DFT results

Hf₃Si₂ in No. 127, Zr-for-Hf substitution (Zr_Hf) (6-fold site), 16.7% Zr substitution by optB88-vdW => DOS within ~0.4 eV of E_F 0.689 states/eV per atom
NiSbSe in P213, neutral Sb vacancy, 24-atom cell by PBE => DOS within ~0.4 eV of E_F 0.524 states/eV per atom
ordered W₀.₅Mo₀.₅ in No. 123, (001) biaxial strain, ε_∥ = +0.75% by LDA => DOS within ~0.4 eV of E_F 0.564 states/eV per atom
Pt₃NiSi₄ in No. 6, neutral Ni self-interstitial (Niᵢ), 32 atoms per supercell by PBEsol => DOS within ~0.4 eV of E_F 0.268 states/eV per atom
TaMo₃S₆Se₂ in No. 6, neutral S vacancy (V_S) (site 5 of 6), 24 atoms per supercell by PBE+D3(BJ) => DOS within ~0.4 eV of E_F 0.349 states/eV per atom
C15 CaPt₂, Au-for-Pt substitution (Au_Pt), 25% Au substitution by PBE+SOC => DOS within ~0.4 eV of E_F 0.521 states/eV per atom
CSi₅ in No. 187, As-for-Si substitution (As_Si) (site 5 of 5), sublattice concentration 1/30 by r2SCAN => DOS within ~0.4 eV of E_F 0.152 states/eV per atom
Na₂CdPb in No. 216, neutral Pb vacancy (V_Pb), 32 atoms per supercell by r2SCAN => DOS within ~0.4 eV of E_F 0.196 states/eV per atom